Computed values

DFT (PBEsol) predicts that Pb3Sn2 (space group Cmcm) has a logarithmic average phonon frequency ω_log of 5.0 meV, a clean-limit London penetration depth of 52 nm, a clean-limit coherence length of 82 nm, a relative spread of the superconducting gap Δk across the Fermi surface of 26 % and a λ⟨ω²⟩ of 56 meV². DFT (PBEsol) predicts that MgZn2-type ScTc2 has a logarithmic average phonon frequency ω_log of 15.8 meV, a clean-limit London penetration depth of 72 nm, a clean-limit coherence length of 8 nm, a relative spread of the superconducting gap Δk across the Fermi surface of 46 % and a λ⟨ω²⟩ of 479 meV². DFT (PBEsol) predicts that Ti6NbCN6 (space group R3m) has a logarithmic average phonon frequency ω_log of 34.3 meV, a clean-limit London penetration depth of 40 nm, a clean-limit coherence length of 44 nm, a relative spread of the superconducting gap Δk across the Fermi surface of 36 % and a λ⟨ω²⟩ of 1305 meV². DFT (PBEsol) predicts that ScTe (space group P4/nmm) has a logarithmic average phonon frequency ω_log of 11.5 meV, a clean-limit London penetration depth of 64 nm, a clean-limit coherence length of 1278 nm and a λ⟨ω²⟩ of 99 meV².